DFT results

| Crystal | Symmetry | Case | Theory | Remark | Result |
|---|---|---|---|---|---|
| ordered In0.5Al0.5P | P-4m2 | interstitial B atom (B_i) | HSE06 | a charge may not be stable; a lower state may be missing; this method missed its lab check | minimum stable charge state -2 e |
| defective α-AlF3(01-12) surface with one AlF3 added as an ad-unit | - | ligand transfer F* + SnCl4 → Cl* + SnFCl3, which hands Cl to the added Al atom (originally bonded to 5 F), 1.92 nm² cell | r2SCAN+rVV10 | - | zero-point vibrational energy correction to the barrier from the adsorbed state -0.03 eV; ΔZPE of the transition state relative to the separated reactants 0.00 eV; zero-point correction to the adsorption energy before reaction 0.03 eV; zero-point vibrational energy correction to the overall reaction energy, separated reactants to separated products -0.01 eV |
| OH-terminated α-cristobalite SiO2(101) with 4.9 single Si-OH groups per nm² | - | band of the O-H stretch of weakly hydrogen-bonded OH bonded to Si (the higher in wavenumber of 2 such; one mode per cell) at the reacting site before the step Mg-O-H* + Hf(NMe2)4 → Mg-O-Hf(NMe2)3* + HNMe2 (earlier: MgCp2 binds at O-H and loses Cp as CpH, then H2O replaces the grafted group's Cp with OH, releasing CpH), 1.6 nm² cell | r2SCAN+rVV10 | such values missed their lab check in r2SCAN+rVV10; other bonds also changed, which the equation doesn't show | band position (harmonic approximation) 3689 cm⁻¹; harmonic frequency of the deuterated isotopologue (D replacing H) 2687 cm⁻¹ |
| alpha-phase Al2O3 with a clean exposed (0001) plane | - | ordered monolayer of the carboxylic acid C12H25NO2 (R-COOH → RCOO* + H*, R = 11-aminoundecyl, H* on a surface anion), 3.41 molecules per nm², 2 per cell | BEEF-vdW on rev-vdW-DF2 geometries | this kind of calculation missed its lab check; such changes were mostly too negative | WF shift vs. uncoated substrate (flat-band vacuum-level step) -1.31 eV |
| Ge(111) surface with Cl termination | - | reaction BH3(g) + Cl* → BH2* + HCl(g) (exchange with a surface group; the two bonds swap partners) at a surface Ge atom, 1.25 nm² cell | transition-state theory on r2SCAN+rVV10 | not checked against measurements | log10 of the rate in s⁻¹ per unoccupied site for gas-phase reactant at 1 Torr crossing the barrier at 300 °C -12.6; log10 of the rate in s⁻¹ per unoccupied site for gas-phase reactant at 1 Torr crossing the barrier at 400 °C -10.4; log10 of the rate in s⁻¹ per unoccupied site for gas-phase reactant at 1 Torr crossing the barrier at 500 °C -8.8 |
| F-substituted SrO-terminated tetragonal SrTiO3(001), initially bare, with 7.4 O per nm² each swapped for 2 F | - | removal of one surface atom as TiF4(g), 1.21 nm² cell | rev-vdW-DF2//r2SCAN+rVV10 | not checked against measurements; a rebuilt layer, which a real surface needn't reach; an upper bound | ΔE_rem (minimum over sites found, any ligands supplied by the surface) 4.92 eV |
| zero-bias junction of FE Hf0.5Zr0.5O2(001) (Pca2_1) with Ti-terminated TiN(111) on both sides | - | 8 cation planes thick, ordered alloy, rock-salt TiN strained to fit the film, abrupt single-domain model, polarization counted from cubic fluorite, with 1 O removed for each outermost cation at its top interface, polarized away from the top interface | PBEsol with a finer k-mesh on r2SCAN+rVV10 geometries | the same calculation in HSE06 missed its lab check; the film became distorted at an interface | electron SBH at the interface on the head side of the polarization vector 0.35 eV |
| 4H-SiC | P63mc | interstitial C next to interstitial C, net spin 1 μB at charge +1 and 0 μB at charge 0 | DD-r2SCAN + one-dimensional multiphonon theory with HSE06 coupling | such values missed their lab check badly, and real capture can be far faster | σp (direct multiphonon, 300 K, q = 0) 1.6e-16 cm² |
| In-Ga-O in the amorphous phase (In:Ga at. ratio 1:1) | - | O atom (bonded to 2 In and 1 Ga; 3.31 Å from the defect) at two interstitial H from a split H2 (charge 0; as one H on metal and a hydroxyl; the metals nearest to either H are In at 1.8 Å, Ga at 2.3 Å, In at 2.7 Å, In at 2.7 Å and In at 2.8 Å) | r2SCAN | such values missed their lab check; a learned potential made the glass | ¹⁷O NMR quadrupolar coupling parameter C_Q 7.27 MHz; ηQ 0.25 |
| the product complex of the gas-phase protolysis Rh(MeCp)(chd) + CH3SH → Rh(CH3S)(chd) + MeCpH | - | singlet; MeCpH: 1-methylcyclopentadiene, chd: 1,3-cyclohexadiene | ωB97M-V//ωB97X-D3(BJ) | not checked against measurements | enthalpy relative to the separated reactants at 298 K 30.1 kJ mol⁻¹ |
| w-AlN | - | N–Y complex (N_i–Y_Al), charge +2, spin 1/2, about C1 symmetry, nucleus: N with 1 N at 1.19 Å, 2 Al at 1.96 to 2.00 Å and 1 Y at 2.42 Å, part of the defect, 1.19 Å from the atom with the most spin | HSE06 | - | site-projected net spin of p character (PAW sphere) 0.182 electrons |
| AlTi | P4/mmm | self-supporting film (orientation (111), thickness 1.16 nm), indices of the four-atom cell, 5 atomic layers | PBEsol on rescaled r2SCAN geometries | - | maximum atomic magnetic moment 0.64 μ_B; minimum atomic magnetic moment m_min (negative when opposite to the largest moment) -0.04 μ_B; net total of the atom-resolved magnetic moments (10-atom cell) 1.50 μ_B |